Y2PtAu in Pmc21; DFT (r2SCAN); mean atoms-in-molecules (AIM) basin volume for Y 15.7 Å³; mean atoms-in-molecules (AIM) basin volume for Pt 30.7 Å³; mean atoms-in-molecules (AIM) basin volume for Au 29.7 Å³